Within r2SCAN+rVV10, disilicon dinitride oxide (010) [Cmc2_1]/titanium(10-10) [P6_3/mmc] (remark: this method missed its lab check) is found to have a zero-frequency relative permittivity of the film in the normal direction of 6.13.